DFT results

Ti_Ga near the a-HfO2/a-InGa3Zn2O8 interface, 0.5 Å into the amorphous InGa3Zn2O8 from interface 2, at a site bonded to 4 O by HISS (remark: one site in one model; shallow levels aren't counted; includes a wider rearrangement of the stack) => Fermi-level-independent charge state in the band gap of amorphous InGa3Zn2O8 1 e
Al_Ga near the a-Al2O3/a-InGa3Zn2O8 interface, 2.1 Å into the amorphous InGa3Zn2O8 from interface 1, at a site bonded to 4 O by HSE06 (remark: one site in one model; shallow levels aren't counted) => Fermi-level-independent charge state in the band gap of amorphous InGa3Zn2O8 0.00 e